Computed values

crystal & system & theory & remark & energy of formation from CH4(g), NH3(g) and H2(g) [eV] & adsorption energy penalty vs. the clean surface (positive = weaker binding) [eV] \\
\hline
CH2CNC on N-precovered Ru(0001) (3.9 N/nm²) & A = 1.02 nm² & RPBE//rev-vdW-DF2 & the same calculation in rev-vdW-DF2 missed its lab check on clean surfaces; the layer rearranges into a higher form than its reference, and a lower one may exist; the search may have missed a lower arrangement of the layer & 5.83 & 0.65 \\